Simulation summary

cubic intermetallic Co3Rh (Pm-3m, no. 221) by SCAN => mean density of states in a window of roughly ±0.2 eV centred on EF 0.771 states/eV per atom, Fermi velocity averaged over the Fermi surface 4.428 10⁵ m/s, spin polarization near the Fermi level -51.50 %, maximum site-projected spin moment 2.058 μ_B